Computed values

Crystal	Space group	Functional	Remark	Minimum I-Mo distance [Å]	Nearest-neighbour Mo-Mo distance [Å]
MoI₄	Cmc2₁	rev-vdW-DF2	open d shells are described poorly without a U	2.684	2.997